Simulation summary

When tetragonal Hg₃S₂Te (space group I4̄m2) is calculated with PBEsol, the C44 is 16.48 GPa, the VRH Poisson's ratio is 0.383, the longitudinal sound velocity vl (polycrystalline) is 3.015 km s⁻¹, the S-wave velocity of the polycrystalline material is 1.312 km s⁻¹ and the Debye temperature from elastic constants is 144.7 K.
We ran SevenNet-l3i5 (machine-learned potential) on tetragonal Sr₂RhGaN (space group P4/mmm) and found that its C44 is 24.30 GPa, its VRH Poisson's ratio is 0.299, its longitudinal sound velocity vl (polycrystalline) is 4.535 km s⁻¹, its S-wave velocity of the polycrystalline material is 2.428 km s⁻¹ and its Debye temperature from elastic constants is 284.1 K.
When rhombohedral CaPd₂Sb (space group R3̄m) is calculated with PET-OMAD-S (machine-learned potential), the C44 is 17.36 GPa, the VRH Poisson's ratio is 0.278, the longitudinal sound velocity vl (polycrystalline) is 3.646 km s⁻¹, the S-wave velocity of the polycrystalline material is 2.022 km s⁻¹ and the Debye temperature from elastic constants is 243.2 K.
We ran MACE-MPA-0 (machine-learned potential) on trigonal ordered Mg₄.₅Cd₀.₅In (space group P3̄m1) and found that its C44 is 14.18 GPa, its VRH Poisson's ratio is 0.313, its longitudinal sound velocity vl (polycrystalline) is 4.071 km s⁻¹, its S-wave velocity of the polycrystalline material is 2.122 km s⁻¹ and its Debye temperature from elastic constants is 250.2 K.
We ran PET-OMAD-S (machine-learned potential) on trigonal Ta₄Zr₂C₃ (space group P3m1) and found that its C44 is 59.25 GPa, its VRH Poisson's ratio is 0.305, its longitudinal sound velocity vl (polycrystalline) is 4.944 km s⁻¹, its S-wave velocity of the polycrystalline material is 2.616 km s⁻¹ and its Debye temperature from elastic constants is 357.1 K.
We ran PET-MAD-S 1.6 (machine-learned potential) on trigonal Cd₅HgTe₆ (space group P3m1) and found that its C44 is 11.11 GPa, its VRH Poisson's ratio is 0.342, its longitudinal sound velocity vl (polycrystalline) is 3.065 km s⁻¹, its S-wave velocity of the polycrystalline material is 1.502 km s⁻¹ and its Debye temperature from elastic constants is 153.1 K.
When rhombohedral ordered InAs₀.₆Sb₀.₄ (space group R3m) is calculated with PET-MAD-S 1.6+D3(BJ) (machine-learned potential), the C44 is 20.00 GPa, the VRH Poisson's ratio is 0.312, the HV (empirical estimate) is 3.345 GPa, the longitudinal sound velocity vl (polycrystalline) is 3.774 km s⁻¹, the S-wave velocity of the polycrystalline material is 1.974 km s⁻¹ and the Debye temperature from elastic constants is 210.6 K.
We ran PET-OMAD-S (machine-learned potential) on K2CaPbBr6 (space group R3) and found that its C44 is 11.07 GPa, its VRH Poisson's ratio is 0.314, its longitudinal sound velocity vl (polycrystalline) is 2.923 km s⁻¹, its S-wave velocity of the polycrystalline material is 1.523 km s⁻¹ and its Debye temperature from elastic constants is 154.2 K.
When Mn2RuC6P6 (space group P-31m) is calculated with HSE06 (remark: not the ground state), the C44 is 6.28 GPa, the highest spin magnetic moment among all atomic sites is 4.499 Bohr magnetons, the VRH Poisson's ratio is 0.368, the longitudinal sound velocity vl (polycrystalline) is 3.499 km s⁻¹, the S-wave velocity of the polycrystalline material is 1.601 km s⁻¹ and the Debye temperature from elastic constants is 195.3 K.
We ran PET-OMAD-S (machine-learned potential) on tetragonal ZrNbCN (space group P4/mmm) and found that its C44 is 105.0 GPa, its VRH Poisson's ratio is 0.260, its longitudinal sound velocity vl (polycrystalline) is 7.727 km s⁻¹, its S-wave velocity of the polycrystalline material is 4.401 km s⁻¹ and its Debye temperature from elastic constants is 646.3 K.
When tetragonal Cs₂RuClBr₅ (space group I4mm) is calculated with PET-OMat-S (machine-learned potential), the C44 is 6.16 GPa, the VRH Poisson's ratio is 0.241, the longitudinal sound velocity vl (polycrystalline) is 1.914 km s⁻¹, the S-wave velocity of the polycrystalline material is 1.117 km s⁻¹ and the Debye temperature from elastic constants is 111.5 K.
We ran PBEsol on rhombohedral Cd₂Ga₂O₅ (space group R3m) and found that its C44 is 21.23 GPa, its VRH Poisson's ratio is 0.422, its longitudinal sound velocity vl (polycrystalline) is 5.200 km s⁻¹, its S-wave velocity of the polycrystalline material is 1.909 km s⁻¹ and its Debye temperature from elastic constants is 278.0 K.
When cubic NbMo (space group Fd3̄m) is calculated with PBEsol, the C44 is 66.82 GPa, the ħω_p (directional average) is 8.455 eV, the orientation-averaged ρλ product is 6.149 10⁻¹⁶ Ω m², the VRH Poisson's ratio is 0.334, the longitudinal sound velocity vl (polycrystalline) is 6.025 km s⁻¹ and the S-wave velocity of the polycrystalline material is 3.011 km s⁻¹.
We ran MACE-MPA-0 (machine-learned potential) on rhombohedral ZnHfS₃ (space group R3̄c) and found that its C44 is 31.60 GPa, its ω_max(Γ) of the simulation cell is 360.9 cm⁻¹, its VRH Poisson's ratio is 0.330, its longitudinal sound velocity vl (polycrystalline) is 4.887 km s⁻¹, its S-wave velocity of the polycrystalline material is 2.464 km s⁻¹ and its Debye temperature from elastic constants is 297.9 K.
When trigonal In₄Al₂As₃P₃ (space group P3m1) is calculated with PET-OMat-S (machine-learned potential), the C44 is 27.20 GPa, the VRH Poisson's ratio is 0.271, the HV (empirical estimate) is 4.755 GPa, the longitudinal sound velocity vl (polycrystalline) is 4.757 km s⁻¹, the S-wave velocity of the polycrystalline material is 2.665 km s⁻¹ and the Debye temperature from elastic constants is 298.3 K.
When hexagonal K₄Na₂AsSb (space group P6̄m2) is calculated with GAM, the C44 is 7.06 GPa, the VRH Poisson's ratio is 0.257, the longitudinal sound velocity vl (polycrystalline) is 3.255 km s⁻¹, the S-wave velocity of the polycrystalline material is 1.861 km s⁻¹ and the Debye temperature from elastic constants is 183.3 K.